Q: What does DFT-PBEsol give for NbMoCN [P-6m2]?
A: The calculated bandgap is 0.00 eV.